Calculated properties

Compound & Space group & System & Functional & Remark & Result \\
\hline
lanthanum cobalt nickel nitride La$_2$CoNiN & P4/mmm, no. 123 & neutral vacant Ni site, 30-site supercell, all Δμ = 0 relative to the elemental phases & HSE06 & doubtful: it includes the strain energy of another functional's geometry & defect formation energy 0.1 eV \\
SnGeSi8 & Cm & - & evGW0@r2SCAN & - & computed band gap 0.8 eV \\
La2Pt3NiAl4 & P-4m2 & neutral Pt interstitial, 30-atom cell, from the pure elements & PET-MAD-S 1.6 (machine-learned potential) & - & defect formation energy -0.9 eV \\
ScAlN2 & Pm & neutral N vacancy (site 5 of 8), 32-atom cell & HSE06 & - & computed widest gap near the Fermi level 2.426 eV; computed gap between filled and empty levels 0.000 eV \\
K3Ag3Os3I2Cl16 & P1 & close pair & MS1 & - & net spin moment of the cell 6 μB; largest spin moment on one atom 1.362 μB \\
CoAgAl2 & I-4m2 & - & r2SCAN & - & computed band gap 0.0 eV \\
(1 0 0) stannite-type Cu$_2$HgGeS$_4$ surface & - & 5.5 Å thick film & PBEsol & - & surface energy 0.6 J/m2 \\
titanium molybdenum selenide TiMo$_3$Se$_8$ & Pmm2, no. 25 & neutral vacant Se site (site 3 of 4), cell size N$_{atoms}$ = 48 & LDA & - & density of states within about 0.4 eV of the Fermi level 0.409 states/eV per atom \\
HfPo & P6$_3$/mmc, no. 194 & - & r2SCAN+SOC & - & density of states within about 0.4 eV of the Fermi level 0.387 states/eV per atom \\
TaSiC$_2$ & P-4m2, no. 115 & Nb substitutional on Ta, 1 of 8 replaced & LDA & - & density of states within about 0.4 eV of the Fermi level 0.292 states/eV per atom \\
Zr$_3$Mn$_3$Ir$_3$Si$_2$Ge & Imm2, no. 44 & - & SevenNet-l3i5 (machine-learned potential) & - & volume 15 Å³/atom \\
Co3AuN & Pm-3m & neutral Au vacancy, 35-atom cell, from the pure elements & MACE-MPA-0 (machine-learned potential) & - & defect formation energy 1.2 eV \\
barium tungsten oxide Ba$_3$W$_2$O$_9$ & R-3c, no. 167 & Mg substitutional on W, 1 of 4 replaced & r2SCAN & - & substitution energy 9.2 eV \\
AuAg4In & C2/m & - & r2SCAN & - & shortest distance between two atoms 2.867 Å \\
orthorhombic KNbO$_3$ & - & - & HSE06 & - & computed widest gap near the Fermi level 3.427 eV; computed gap between filled and empty levels 3.427 eV \\
PtTeCl$_2$ & - & neutral vacant Pt site in a sheet, cell size N$_{atoms}$ = 32 & r2SCAN & doubtful & electron affinity 5.6 eV \\
wurtzite CdS & P6$_3$mc, no. 186 & Zr substitutional on Cd, 1 of 18 replaced & HSE06 & doubtful: it includes the strain energy of another functional's geometry & substitution energy 0.3 eV \\
Ti$_3$NbGe$_5$Si$_3$ & P2, no. 3 & Zn substitutional on Ge (next to 4 Ge, 1 Nb, 5 Si and 4 Ti), 1 of 15 replaced & r2SCAN & - & density of states within about 0.4 eV of the Fermi level 0.336 states/eV per atom \\
anti-Ruddlesden–Popper Ca$_4$Bi$_2$O & - & - & r2SCAN & - & hole mass (harmonic mean over directions) 0.230 m_e \\
La-Ni-Cu compound La$_3$Ni$_7$Cu$_2$ & C2/m, no. 12 & (1 0 0) slab, 4.1 Å thick film & HISS & - & density of states within about 0.2 eV of the Fermi level 0.229 states/eV per atom \\
SnGeSe2Te2 & P1 & - & optB86b-vdW & - & median energy of the optical transitions 3.014 eV \\
Ba-Mg-Ga compound Ba$_2$Mg$_2$Ga & P-1, no. 2 & Cd substitutional on Ga, 1 of 6 replaced & r2SCAN & - & density of states within about 0.4 eV of the Fermi level 0.660 states/eV per atom \\
Ba5Ca & Amm2 & - & r2SCAN & - & lattice constant a 7.251 Å; lattice constant b 4.385 Å; lattice constant c 23.16 Å; density 3.278 g/cm³; mean distance to the nearest neighbour 4.330 Å; shortest distance between two atoms 4.300 Å \\
La-Ag-Cu compound La$_2$Ag$_3$Cu$_2$ & C2/m, no. 12 & - & HSE06 & - & density of states within about 0.4 eV of the Fermi level 0.500 states/eV per atom \\